layered hexagonal (held flat) ZnO with La on 4.17% of the cation sites and compensating vacancies on 2.08% of the cation sites (stress-free, one quasi-random Zn45La2O48 cell) was studied in r2SCAN+rVV10, where its effective coordination number of zinc equals 4.3, its mean bond distance of Zn to its bonded neighbours equals 2.021 Å, its effective coordination number of lanthanum equals 4.8, its mean bond distance of La to its bonded neighbours equals 2.351 Å, its effective coordination number of oxygen equals 4.2 and its mean bond distance of O to its bonded neighbours equals 2.025 Å.